Simulation summary

zinc-blende AlSb, +3% isotropic strain within the (001) plane | HSE06@PBE | calculated band gap 1.3 eV; vs lab value: unstrained AlSb (sphalerite, F-43m): band gap 1.6 eV (298 K)
Ge₂Y₂Te₅ (P3̄m1) | rVV10 | calculated band gap 0.9 eV
c-TiS₂, at 8 GPa | PBE+U | calculated band gap 0.0 eV; vs lab value: TiS2 (1T, P-3m1) at ambient pressure: band gap 0.17 eV
ordered Ba₀.₅Ca₀.₅ZrO₃ (Pmm2), constrained to the BaSrZr₂O₆ lattice | LDA | calculated band gap 3.2 eV